First-principles data

At the r2SCAN+SOC level, a (001) slab of GaGe2Pd8 in Immm (d_slab = 5.8 Å) shows a DOS near E_F (about ±0.2 eV) of 0.471 states/eV per atom. At the DFT-r2SCAN level, a (101)-oriented film of Mo2Ti3Zn (around 9 Å thick, {310} surface in the parent cubic setting) shows a DOS near E_F (about ±0.2 eV) of 1.041 states/eV per atom. According to DFT-PBEsol, a (001) slab of RhTi2 in Cmcm (d_slab = 6.5 Å) has a DOS near E_F (about ±0.2 eV) of 1.319 states/eV per atom. At the DFT-HSE06 level, a (110) slab of MoNTa in P4/nmm (d_slab = 10.8 Å) shows a DOS near E_F (about ±0.2 eV) of 0.286 states/eV per atom. According to DFT-PBEsol, the (100) surface of Ba2GaSe in Cmcm (9.4 Å film) has a DOS near E_F (about ±0.2 eV) of 0.709 states/eV per atom. According to DFT (LDA), a (001) slab of Hf4S in P2/c (d_slab = 5.7 Å) has a DOS near E_F (about ±0.2 eV) of 1.242 states/eV per atom. According to DFT-PBEsol, a (11-20) slab of Se2SnTa in P-6m2 (d_slab = 8.5 Å) has a DOS near E_F (about ±0.2 eV) of 0.382 states/eV per atom. According to r2SCAN+rVV10, a (010) slab of CoSnTi in Pnma (d_slab = 8.1 Å) has a DOS near E_F (about ±0.2 eV) of 0.952 states/eV per atom. At the r2SCAN+SOC level, a (100) slab of CHf2N in P4/nmm (d_slab = 6.4 Å) shows a DOS near E_F (about ±0.2 eV) of 0.495 states/eV per atom. According to DFT-r2SCAN, the (100) surface of Hf2TiC2 in C2/m (9.5 Å film) has a DOS near E_F (about ±0.2 eV) of 0.562 states/eV per atom. At the r2SCAN+SOC level, the (001) surface of Zr4NbC4 in I4/m (7.0 Å film) shows a DOS near E_F (about ±0.2 eV) of 0.378 states/eV per atom. According to DFT-PBEsol, a (001) slab of AuBa4Pd in C2/c (d_slab = 9.5 Å) has a DOS near E_F (about ±0.2 eV) of 0.909 states/eV per atom. According to DFT-r2SCAN, a (11-20) slab of AsBa2GePd6 in R-3m (d_slab = 6.7 Å) has a DOS near E_F (about ±0.2 eV) of 0.411 states/eV per atom. At the DFT (LDA) level, CaCuGaPd in R3m shows a DOS near E_F (about ±0.2 eV) of 0.466 states/eV per atom and a Fermi-surface average of v_F of 7.153 10⁵ m/s. According to HISS, a (010) slab of CuV5 in Cmmm (d_slab = 12.0 Å) has a DOS near E_F (about ±0.2 eV) of 0.874 states/eV per atom. According to DFT-PBEsol, a (110) slab of MgPt2Ta in P4/mmm (d_slab = 8.1 Å) has a DOS near E_F (about ±0.2 eV) of 0.667 states/eV per atom. According to optB88-vdW, a (11-20) slab of AsC2Hf4S in P-6m2 (d_slab = 8.4 Å) has a DOS near E_F (about ±0.2 eV) of 0.468 states/eV per atom. According to HSEsol, the (10-10) surface of LaNi2Ga in P63/mmc (10.8 Å film) (remark: doubtful) has a DOS near E_F (about ±0.2 eV) of 0.520 states/eV per atom. At the DFT-r2SCAN level, a (001) film of Co2Pt (about 11 Å thick, with Fe for the outermost Co) shows a DOS near E_F (about ±0.2 eV) of 0.786 states/eV per atom and a highest spin moment of any atom of 3.231 μ_B. According to DFT-HSE06, a (11-20) slab of ordered Hf0.75Ti0.25P in P3m1 (d_slab = 5.4 Å) has a DOS near E_F (about ±0.2 eV) of 0.296 states/eV per atom. According to DFT-PBEsol, CoNi5 in Cmmm has a DOS near E_F (about ±0.2 eV) of 1.355 states/eV per atom, a spin polarisation near the Fermi level of -76.69 %, a G_H of 115.0 GPa, an isotropic Young's modulus in the Voigt–Reuss–Hill (VRH) scheme of 296.0 GPa, a highest spin moment of any atom of 1.753 μ_B and a Poisson's ratio (Voigt–Reuss–Hill average) of 0.287. At the DFT-PBEsol level, a (11-20) slab of Co3Fe in R-3m (d_slab = 4.9 Å) shows a DOS near E_F (about ±0.2 eV) of 1.196 states/eV per atom, a spin polarisation near the Fermi level of -70.39 % and a highest spin moment of any atom of 2.949 μ_B. According to DFT-PBEsol, a (100) slab of CaGe2NiSi in I4mm (d_slab = 8.4 Å) has a DOS near E_F (about ±0.2 eV) of 0.447 states/eV per atom. At the r2SCAN+D3(BJ)-ATM level, a (11-20) slab of N3Y4 in R-3m (d_slab = 3.5 Å) shows a DOS near E_F (about ±0.2 eV) of 0.574 states/eV per atom.